Simulation summary

optB88-vdW//rev-vdW-DF2 predicts that the reaction CH3CH2I* → CH2CH2I* + H* on Ru(0001) precovered with 1.3 cod per nm² (1.59 nm² cell, cod: 1,5-cyclooctadiene) (remark: the same calculation in rev-vdW-DF2 missed its lab check on clean surfaces' barriers; the saddle is mainly another motion than the bond's breaking; a reactant or product has no intact minimum; the clean surface's cell may differ in width; the clean surface's value is doubtful; further bonds break past the saddle) has a TS energy shift, covered minus clean surface, gas-referenced of 0.15 eV.